Simulation summary

compound, space group, system, functional, remark, result
MgScNS, P4/mmm, -, r²SCAN+D3(BJ)-ATM, doubtful, mean high-frequency relative permittivity 7.892; directionally averaged long-wavelength refractive index 2.809
Sr4PbTe3Se2, No. 8, -, r²SCAN, -, mean high-frequency relative permittivity 6.697; directionally averaged long-wavelength refractive index 2.588
delafossite YCuO2, No. 166, -, SOGGA, -, mean high-frequency relative permittivity 5.072; directionally averaged long-wavelength refractive index 2.252; extraordinary minus ordinary refractive index -0.138
Hf3PbO8, No. 121, -, r²SCAN, -, mean high-frequency relative permittivity 5.231; directionally averaged long-wavelength refractive index 2.287; extraordinary minus ordinary refractive index -0.138
In3AuO6, P-1, -, GGA-PBEsol, -, mean high-frequency relative permittivity 6.155; directionally averaged long-wavelength refractive index 2.481
Ba3SrH4N4, No. 44, -, r²SCAN, -, mean high-frequency relative permittivity 4.229; directionally averaged long-wavelength refractive index 2.056
YAgS2, No. 164, in the unit cell of YAgSe2, EV93, -, mean high-frequency relative permittivity 6.629; directionally averaged long-wavelength refractive index 2.575; extraordinary minus ordinary refractive index -0.069
CdZn4Te5, No. 160, -, GGA-PBEsol, doubtful, mean high-frequency relative permittivity 8.980; directionally averaged long-wavelength refractive index 2.997